[r2SCAN] CuGe4P3 in Amm2: formation energy = -0.10 eV atom⁻¹
[PBE] lanthanum hafnium oxide La4Hf3O12 in R-3: formation energy = -3.46 eV atom⁻¹
[PBE] Cs2NaRhCl6 in Fm-3m: formation energy = -1.48 eV atom⁻¹
[PBE] Cu2CdSiS4 in Pmn21: formation energy = -0.52 eV atom⁻¹
[r2SCAN] potassium copper oxide K2CuO3 in Immm: formation energy = -0.98 eV atom⁻¹
[r2SCAN] yttrium tantalum nitride YTaN2 in P63/mmc: formation energy = -1.64 eV atom⁻¹
[PBE] Mg2NbNi3Sb3 in P3m1: formation energy = -0.38 eV atom⁻¹
[r2SCAN] intermetallic CsAuGa in Cmce: formation energy = -0.13 eV atom⁻¹
[r2SCAN] V2AlB2 in Cmmm, no spin: formation energy = -0.63 eV atom⁻¹
[r2SCAN+rVV10] Be8O2N3F3 in P-3m1: formation energy = -2.31 eV atom⁻¹
[HSE06] lutetium mercury fluoride Lu2HgF8 in Ama2: formation energy = -3.47 eV atom⁻¹
[r2SCAN] sodium titanium chloride Na2Ti3Cl8 in R-3m: formation energy = -1.88 eV atom⁻¹
[HSE06] calcium zinc arsenide CaZn2As2 in P-3m1: formation energy = -0.78 eV atom⁻¹
[r2SCAN] strontium zirconium nitride SrZrN2 in I-42d: formation energy = -1.48 eV atom⁻¹
[r2SCAN] lead cadmium sulfide PbCdS2 in Cm: formation energy = -0.67 eV atom⁻¹
[r2SCAN+rVV10] half-Heusler ScPdBi: formation energy = -0.91 eV atom⁻¹
[r2SCAN] La2CdAl3 in Pmma: formation energy = -0.49 eV atom⁻¹
[PBE] HfS2 in P63mc: formation energy = -1.58 eV atom⁻¹
[PBE] tantalum vanadium oxide Ta7V2O9 in C2: formation energy = -1.97 eV atom⁻¹
[r2SCAN+D4] Au2BrCl in I41md: formation energy = -0.21 eV atom⁻¹
[r2SCAN+rVV10] HgTlSi5As3 in R3m: formation energy = 0.04 eV atom⁻¹
[r2SCAN] cesium palladium selenide Cs3Pd6Se8 in Amm2: formation energy = -0.73 eV atom⁻¹
[r2SCAN] Cs2PtAs2 in Cmcm: formation energy = -0.43 eV atom⁻¹
[r2SCAN+rVV10] cesium mercury zinc fluoride Cs2HgZnF6 in R-3m: formation energy = -2.54 eV atom⁻¹